the reaction CH3CH2I* → CH3CHI* + H* on Mo(110) precovered with 2.7 CH2CHCH2 per nm², 1.12 nm² cell / r²SCAN+rVV10//rev-vdW-DF2 (remark: the same calculation in rev-vdW-DF2 missed its lab check on clean surfaces' barriers; the barrier may be too high, as the path starts above the reactants' lowest state; the clean surface's value is doubtful; a reactant or product has no intact minimum; further bonds break past the saddle) / difference in gas-referenced transition-state energy between the covered and clean surfaces (covered − clean) 0.92 eV
decomposition of CH3CH2I* to CH3CHI* + H* on the (0001) surface of ruthenium precovered with ethylbenzene at 1.3 molecules per square nanometer, 1.59 nm² cell, PhEt: ethylbenzene / rev-vdW-DF2 (remark: this method missed its lab check on clean surfaces' barriers; the clean surface's cell may differ in width; the clean surface's value is doubtful; further bonds break past the saddle; the top lies below the separated reactants or products) / difference in gas-referenced transition-state energy between the covered and clean surfaces (covered − clean) 0.99 eV